Computed values

compound & case & theory & remark & isotropic ¹⁷O hyperfine constant A$_{iso}$ [MHz] & anisotropic part b of the ¹⁷O hyperfine interaction (A∥ = a$_{iso}$ + 2b) [MHz] & ¹⁷O C$_{Q}$ [MHz] & local spin population from Voronoi analysis [electrons] \\
\hline
m-HfO$_{2}$ & Sc atom occupying a Hf lattice site, charge +1, spin 1, about C1 symmetry, nucleus: O with 2 Hf at 2.16 to 2.27 Å and 1 Sc at 2.19 Å, 2.72 Å from the atom with the most spin & PBEsol on HSE06 geometries & a lower, rearranged state exists & -14.3 & -31.0 & -6.40 & 0.581 \\